Calculated properties

1. TaWMoAsP2 (Cm): DFT (LDA) mean interatomic distance between phosphorus and its 6 nearest neighbouring atoms 2.476 Å, mean interatomic distance between arsenic and its 6 nearest neighbouring atoms 2.518 Å
2. Sr5Sb2PO12 (P-1): DFT-PBE mean interatomic distance between phosphorus and its 6 nearest neighbouring atoms 1.822 Å